Calculated properties

According to r²SCAN+rVV10, the reaction O-Zr(C5H5)(NMe2)2* + H2O → O-Zr(C5H5)(NMe2)(OH)* + HNMe2 (co-reactant's ligand exchange; following O-H* + ZrCp(NMe2)3 → O-Zr(C5H5)(NMe2)2* + HNMe2; the grafted Zr is bonded to two O and one OH of the surface) on hydroxylated monoclinic HfO2(001), with 7.6 bridging OH per nm² (1.06 nm² cell) has a TS bond length of the new H-N bond of 1.94 Å, a TS bond length of the new Zr-O bond of 2.36 Å, a saddle-point distance R(O···H) of the bond broken in the reaction of 0.98 Å, a saddle-point distance R(Hf···N) of the bond broken in the reaction of 2.37 Å and a saddle-point distance R(Zr···N) of the bond broken in the reaction of 2.77 Å. According to r²SCAN+rVV10, the reaction N-H* + Ta(NtBu)(NEtMe)3 → N-Ta(NtBu)(NEtMe)2* + HNEtMe (first ligand exchange) on θ-TaN(0001), with a full layer of NH in the places of the next N (0.89 nm² cell) (remark: crowded by its periodic images; its electronic state is in doubt) has a d(H–N) at the TS (bond formed) of 1.40 Å, a d(Ta–N) at the TS (bond formed) of 2.26 Å, a transition-state interatomic distance of the N–H bond broken in the reaction of 1.17 Å, a transition-state interatomic distance of the Ta–N bond broken in the reaction of 2.27 Å and a νi(TS), lower bound of 251 1/cm. According to r²SCAN+rVV10, the reaction NH3 → NH2* + H* (dissociative adsorption) on bare Nb(110) surface (1.23 nm² surface cell) has a transition-state interatomic distance of the H–N bond broken in the reaction of 1.30 Å and a νi(TS), lower bound of 1214 1/cm. According to r²SCAN+rVV10, the reaction O-H* + Ta(NMe2)5 → O-Ta(NMe2)4* + HNMe2 (first ligand exchange) on Si(100)-(2×1), with one OH and one H on each dimer, and every OH on the same side of the row (1.18 nm² cell) has a TS bond length of the new H-N bond of 1.54 Å, a TS bond length of the new Ta-O bond of 2.42 Å, a saddle-point distance R(O···H) of the bond broken in the reaction of 1.07 Å and a saddle-point distance R(Ta···N) of the bond broken in the reaction of 2.15 Å. According to r²SCAN+rVV10, the reaction N-Zr(C5H5)(NMe2)2* + N2H4 → N-Zr(C5H5)(NMe2)(NHNH2)* + HNMe2 (co-reactant's ligand exchange; following N-H* + ZrCp(NMe2)3 → N-Zr(C5H5)(NMe2)2* + HNMe2; the grafted Zr is bonded to one NH of the surface) on β-Si₃N₄(0001) (NH₂: 6.0/nm², NH: 6.0/nm²) (1.50 nm² supercell) has a TS bond length of the new H-N bond of 1.25 Å, a TS bond length of the new Zr-N bond of 2.40 Å, a saddle-point distance R(N···H) of the bond broken in the reaction of 1.32 Å, a saddle-point distance R(Zr···N) of the bond broken in the reaction of 2.39 Å and a lower bound on the magnitude of the unstable-mode frequency at the transition state of 965 1/cm.